According to hybrid DFT (HSE06), a neutral Ir-on-Ge antisite in Ca2Ir2GeSi [P4mm] (24-atom cell) has a D(E) averaged from about 0.4 eV below to about 0.4 eV above EF of 0.328 states/eV per atom.